SevenNet-l3i5 (machine-learned potential) run on β-CoAl, (110) surface plane, 12.0 Å thick film finished: E_surf = 1.82 J m-2
LDA run on monoclinic HfO₂, (010) surface plane, 5.2 Å thick film finished: E_surf = 3.08 J m-2
PBEsol run on CdZnTe2 [Cm], (010) surface, 11.1 Å film finished: E_surf = 0.29 J m-2
PBEsol run on α-Ca, (110) surface plane, 17.4 Å thick film finished: E_surf = 0.60 J m-2
LDA run on Li₂LuCl₅ [No. 87], (100) surface plane, 4.0 Å thick film finished: E_surf = 0.67 J m-2
PET-OMat-S (machine-learned potential) run on Ru5Rh [C2/m], (100) surface, 19.6 Å film finished: E_surf = 2.51 J m-2
PBEsol run on ordered Zr₀.₅Ti₀.₅O₂ [No. 119], (100) surface plane, 5.9 Å thick film (remark: doubtful: it includes the strain energy of another functional's geometry) finished: E_surf = 0.77 J m-2
PBEsol run on CoNiGeSi [No. 25], (110) surface plane, 8.9 Å thick film finished: E_surf = 1.25 J m-2